ordered GeSe0.75S0.25 [Pm, No. 6] | r2SCAN+D4 | total magnetic moment per atom: 0.00 μB per atom
Rh3LiO6 [C2/m, No. 12] | r²SCAN (remark: the magnetic order is undecided) | total magnetic moment per atom: 0.09 μB per atom
ZnCaGe2N4 [I-4, No. 82] | r²SCAN | total magnetic moment per atom: 0.00 μB per atom
Hf2Ba3O7 [I4/mmm, No. 139] | HSE | total magnetic moment per atom: 0.00 μB per atom